DFT results

According to r2SCAN, ZrAuSn2 in P4/mmm has a number of 5p electrons per tin atom in filled states of 2.7 and a DOS-weighted average of E − EF over occupied Sn 5p states of -3.81 eV. At the r2SCAN level, Ba3Au2Sn3 in Cmcm shows a number of 5p electrons per tin atom in filled states of 3.5 and a DOS-weighted average of E − EF over occupied Sn 5p states of -1.70 eV. According to r²SCAN+rVV10, K3Na2SiP3 in Cmce has a number of 3p electrons per potassium atom in filled states of 6.0, a centroid of the occupied K 3p PDOS (E_VBM = 0) of -14.61 eV, a number of 3p electrons per silicon atom in filled states of 2.5, a number of 3p electrons per phosphorus atom in filled states of 4.4 and a centroid of the occupied P 3p PDOS (E_VBM = 0) of -1.43 eV. According to r2SCAN, Ba2Pt4Zn3Sn in P-4m2 has a number of 5p electrons per barium atom in filled states of 6.0, a DOS-weighted average of E − EF over occupied Ba 5p states of -13.29 eV, a number of 5d electrons per platinum atom in filled states of 9.3, a DOS-weighted average of E − EF over occupied Pt 5d states of -3.05 eV, a number of 3d electrons per zinc atom in filled states of 10 and a DOS-weighted average of E − EF over occupied Zn 3d states of -7.21 eV. According to r2SCAN, Ga4SiO8 in C2/m has a number of 2p electrons per oxygen atom in filled states of 5.0 and a centroid of the occupied O 2p PDOS (E_VBM = 0) of -2.88 eV. At the r²SCAN+rVV10 level, Ni2CoSe6 in C2/m shows a number of 3d electrons per nickel atom in filled states of 8.6, a DOS-weighted average of E − EF over occupied Ni 3d states of -2.78 eV, a number of 3d electrons per cobalt atom in filled states of 7.7, a DOS-weighted average of E − EF over occupied Co 3d states of -1.73 eV, a number of 4p electrons per selenium atom in filled states of 4.3 and a DOS-weighted average of E − EF over occupied Se 4p states of -3.54 eV. According to r2SCAN, BaAgInGe2 in I-4m2 has a number of 5p electrons per barium atom in filled states of 6.0, a DOS-weighted average of E − EF over occupied Ba 5p states of -14.07 eV, a number of 4d electrons per silver atom in filled states of 9.8, a DOS-weighted average of E − EF over occupied Ag 4d states of -5.09 eV, a number of 5s electrons per indium atom in filled states of 1.2 and a DOS-weighted average of E − EF over occupied In 5s states of -6.08 eV. According to r2SCAN, Ge2N3H in Cmc21 has a number of 4s electrons per germanium atom in filled states of 0.8, a centroid of the occupied Ge 4s PDOS (E_VBM = 0) of -9.97 eV, a number of 4p electrons per germanium atom in filled states of 1.2, a centroid of the occupied Ge 4p PDOS (E_VBM = 0) of -4.25 eV, a number of 2p electrons per nitrogen atom in filled states of 4.4 and a centroid of the occupied N 2p PDOS (E_VBM = 0) of -3.00 eV.